Compound & Symmetry & Method & net spin moment [μ_B/atom] \\
\hline
CuZn2GaSe4 & I-4 & HSE06 & 0.00 \\
Ca3Pd6Sn5 & Pmmn, orthorhombic & r²SCAN & 0.00 \\
Ag2GeS3 & P212121, orthorhombic & r2SCAN+rVV10 & 0.00 \\
osmium diantimonide (OsSb2) & Pnnm, orthorhombic & r2SCAN+rVV10 & 0.00 \\
Mg8Cd4Zn3BeS16 & I-4m2 & r2SCANh & 0.00 \\
zirconium silicate (ZrSiO4) & F-43m, cubic & r²SCAN & 0.00 \\
Hf2ZrN4 & Cmcm, orthorhombic & r²SCAN & 0.00 \\
Ti5Te & C2/m, monoclinic & PBEsol & 0.00 \\